Computed values

* monoclinic ScYSi2O7 (C2/c), C2 configuration, 33% heteroatomic pairs: PBEsol (remark: doubtful: it includes the strain energy of another functional's geometry) energy relative to the C2 order with 100% unlike pairs 19.50 meV/atom